First-principles data

[r2SCAN+SOC] NbPtRh2 [#123], titanium replacing niobium, 1/8 substitution (remark: doubtful: it includes the strain energy of another functional's geometry): substitution energy = -0.8 eV
[HSE06] AsLa2Pt3 [#69], phosphorus replacing arsenic, 1/6 substitution: substitution energy = -0.3 eV
[HSE06] Zr3TiN4 [I4/mmm], C substituting for N (next to 1 Ti and 5 Zr), 1 in 16: substitution energy = 1.3 eV
[r2SCAN+D3(BJ)-ATM] caesium tetrachloroaluminate [#62], tellurium replacing chlorine (site 1 of 3), 1/32 substitution: substitution energy = 3.5 eV
[r²SCAN] zinc orthosilicate [#122], boron replacing zinc, 1/12 substitution (remark: doubtful): substitution energy = 1.7 eV
[r²SCAN] ScPdIn2 [C2/m], Pb substituting for In (12-fold site), 1 in 16: substitution energy = 0.3 eV
[BEEF-vdW] Co5Fe3 [#166], gallium replacing cobalt (next to 8 Co), 1/20 substitution (remark: doubtful: it includes the strain energy of another functional's geometry): substitution energy = -0.9 eV
[PBEsol] AlPt3 [#127], hafnium replacing aluminum, 1/8 substitution: substitution energy = -1.4 eV